{"compound": "polar orthorhombic (Pca21) HfO2 with Sc on 9.38% of the cation sites and V on 9.38% of the cation sites", "system": "stress-free, one quasi-random Hf26Sc3V3O64 cell, single domain, axis 1 the long one and 3 along the polarization as counted from fluorite", "method": "DFT (PBEsol)", "remark": "not checked against measurements; functionals disagree widely", "piezoelectric constant d33,f of a clamped film (along c) [pm/V]": -4.54}
{"compound": "wz-ZnO with a cation-site Cd concentration of 8.33%", "system": "(0001)-oriented film at +2% biaxial strain, single Zn44Cd4O48 special quasirandom structure, monodomain", "method": "DFT (r2SCAN)", "remark": "the same calculation in r2SCAN+rVV10 missed its lab check", "piezoelectric constant d33,f of a clamped film (along its normal) [pm/V]": 9.59}
{"compound": "Ba-doped polar orthorhombic Hf0.5Zr0.5O2 (Pca2₁) with Ba on 6.25% of cation sites and charge-compensating vacancies on 3.12% of O sites", "system": "(111) thin film under 0% epitaxial strain, equal biaxial, one Hf15Zr15Ba2O62 SQS supercell, single-domain, Cartesian 1 along the longest lattice vector of the polar cell, 3 along +P with fluorite as the zero of polarization", "method": "DFT (PBEsol)", "remark": "not checked against measurements", "piezoelectric constant d33,f of a clamped film (along its normal) [pm/V]": -4.71}